First-principles data

## Au2Ag3In3 [Pmm2, #25], uniaxial [100] strain of -4.5%, laterally clamped
vdW-DF-cx results
computed band gap: 0.0 eV

## NbWS4, ultrathin sheet
LDA results
density of states within about 0.2 eV of the Fermi level: 0.463 states/eV per atom

## Li2ZnTiH8 [P-1, #2], -3% uniaxial deformation along [001]
PBEsol results
lattice constant a: 5.295 Å
lattice constant b: 5.735 Å
lattice constant c: 7.027 Å
density: 2.335 g/cm³
mean distance to the nearest neighbour: 1.753 Å
shortest distance from H to its first shell of neighbours: 1.585 Å

## NiAg2In [P3m1, #156], at 2 GPa
PBEsol results
change in volume: -1.785 %

## ordered Sn0.125Si0.875 [R3m, #160], (0001)-plane biaxial strain: +2%
PBE results
energy relative to the unstrained cell: 9.244 meV/atom
mean in-plane stress, positive in tension: 3.319 GPa

## Ga2AlBSb4 [R3m, #160]
PET-OMat-S (machine-learned potential) results
remark: without LO-TO splitting
top optical phonon: 521 cm-1

## Sr2AlTaO6 [P4/mmm]
MACE-MPA-0 (machine-learned potential) results
bulk modulus: 161 GPa

## Pb6SnS7 [R-3, #148], uniaxial [11-20] strain of -3%, laterally clamped
PBE results
energy relative to the unstrained cell: 7.532 meV/atom
uniaxial stress, positive in tension: -3.038 GPa

## ordered WS0.25Se1.75 [P3m1, #156]
PBE+D3(BJ) results
hole mass (harmonic mean over directions): 0.976 m_e

## BaCdF2Cl2 [R-3m, #166]
BLYP results
mean electron mass: 0.72 m_e

## NaOH [P4/nmm]
HSE06@PBE results
computed band gap: 5.2 eV

## Hf2TiCN2 [I4mm, #107], (001) biaxial strain, ε_∥ = +1%, ε_⊥ = 0
PW91 results
density of states within about 0.2 eV of the Fermi level: 0.329 states/eV per atom

## PbSnO2, ultrathin sheet, biaxial in-plane strain ε = +1%
PBE results
remark: doubtful
electron affinity: 3.2 eV

## AuGaTe2 [I4/mcm, #140]
PBEsol results
remark: doubtful: it includes the strain energy of another functional's geometry
energy of formation: 0.1 eV/atom

## Nb2CN [P-3m1, #164], (0001)-plane biaxial strain: +2%
PBEsol results
density of states within about 0.2 eV of the Fermi level: 0.467 states/eV per atom
energy relative to the unstrained cell: 16.39 meV/atom
mean in-plane stress, positive in tension: 12.35 GPa

## MnAu [Pm-3m, #221], +1% uniaxial deformation along [001]
LDA results
density: 13.97 g/cm³
mean distance to the nearest neighbour: 2.689 Å
shortest distance from Au to its first shell of neighbours: 2.689 Å
longest distance from Au to its first shell of neighbours: 2.689 Å
mean transverse strain: -0.490 %